Computed values

Hg2Zn5S5Se2 (R3m), +1.6% biaxial strain in the (0001) plane, other dimensions held; DFT (r2SCAN); hole effective mass (harmonic mean over directions): 0.383 m_0; strain energy: 4.995 meV per atom; average of the two in-plane principal stresses (tension taken as positive): 2.294 GPa